L12 NbRu3 [Pm-3m], Mn substituting for Nb, 1 in 8 by r²SCAN (remark: doubtful) → total magnetic moment per cell 1.711 μ_B
Cd1 Ge1 O4 Zn1 [Cm], nitrogen dopant on an oxygen site (site 4 of 8), 12.5% N by rev-vdW-DF2 → total magnetic moment per cell 1 μ_B, highest spin magnetic moment among all atomic sites 0.422 μ_B
two-layer pseudowollastonite (CaSiO<sub>3</sub>), gallium dopant on a silicon site (site 1 of 2), 1 in 6 by GGA-PBEsol → total magnetic moment per cell 0.932 μ_B, highest spin magnetic moment among all atomic sites 0.149 μ_B
Ni<sub>2</sub>SiO<sub>4</sub> spinel, hafnium dopant on a nickel site, 1 in 8 by vdW-DF → total magnetic moment per cell 12 μ_B, highest spin magnetic moment among all atomic sites 1.525 μ_B
As2 Be3 Cd12 Se13 [I-4], far pair by r²SCAN (remark: doubtful: the moment doesn't fit the electron count, so bands are partly filled on this k-mesh) → total magnetic moment per cell 1.852 μ_B, highest spin magnetic moment among all atomic sites 0.283 μ_B
MoOCl4 [I4], V substituting for Mo, 1 in 4 by r²SCAN+rVV10 → total magnetic moment per cell 1 μ_B, highest spin magnetic moment among all atomic sites 0.424 μ_B
SrRuIrO6 [P312], neutral H interstitial, 27-atom cell by r²SCAN (remark: doubtful) → total magnetic moment per cell 4 μ_B, highest spin magnetic moment among all atomic sites 1.449 μ_B
La2 O1 S2 [Ibam], neutral oxygen monovacancy, 30-atom cell by GGA-PBEsol (remark: doubtful: the cell isn't fully relaxed) → total magnetic moment per cell 0.224 μ_B, highest spin magnetic moment among all atomic sites 0.010 μ_B